DFT results

We ran transition-state theory on HSE06-D3(BJ)//r2SCAN+rVV10 with a ωB97M-V cluster correction on the reaction SiH2Cl2(g) → SiHCl2* + H* (dissociative adsorption) at two bonded surface atoms (bare Si and bare Si) on otherwise hydrogen-covered silicon (110) surface (cell cross-section 1.25 nm² parallel to the surface) (remark: r2SCAN+rVV10 missed its lab check on barriers) and found that its log10 of the rate constant in s⁻¹ from the adsorbed state at 800 °C is 9.8 and its log10 of the rate constant in s⁻¹ from the adsorbed state at 1000 °C is 10.1.
When the reaction O-Hf(NEtMe)3* → O-Hf(NEtMe)(NMeCHMe)* + HNEtMe (hydrogen transfer between ligands; following O-H* + Hf(NEtMe)4 → O-Hf(NEtMe)3* + HNEtMe; the grafted Hf is bonded to one O and one OH of the surface) on hydroxylated α-cristobalite SiO$_{2}$(101) with 4.9 single silanols per nm² (cell cross-section 1.63 nm² parallel to the surface) is calculated with transition-state theory on ωB97M-V//r2SCAN+rVV10 (remark: not checked against measurements; the products lie above the transition state), the log10 of the rate coefficient for crossing the barrier, in s⁻¹, at 100 °C is -7.1, the log10 of the rate coefficient for crossing the barrier, in s⁻¹, at 200 °C is -2.9, the log10 of the rate coefficient for crossing the barrier, in s⁻¹, at 300 °C is -0.1 and the log10 of the rate coefficient for crossing the barrier, in s⁻¹, at 400 °C is 1.9.